Simulation summary

formula	system	theory	remark	weight of Sc-centered 4s orbitals in the vertical-ionization hole orbital [%]	weight of Sc-centered 3d orbitals in the vertical-ionization hole orbital [%]	fraction of the vertically ionized orbital outside the occupied free-atom shells [%]	root-mean-square radius of the orbital emptied on vertical ionisation [angstrom]
gaseous ScH	name: scandium monohydride	ωB97M-V//ωB97X-D3(BJ)	a ground state's spin is unsure; spin-contaminated; not a one-electron transition, so may not be a spectrum's first strong band	60	26	12	1.8
gaseous ScCl	name: scandium monochloride	ωB97M-V//ωB97X-D3(BJ)	a ground state's spin is unsure; spin-contaminated; not a one-electron transition, so may not be a spectrum's first strong band	64	24	12	1.8
gaseous Sc(NH2)2	name: diamidoscandium	ωB97M-V//ωB97X-D3(BJ)	-	59	24	15	1.8
gaseous ScMe2	name: dimethylscandium	ωB97M-V//ωB97X-D3(BJ)	-	49	35	15	1.8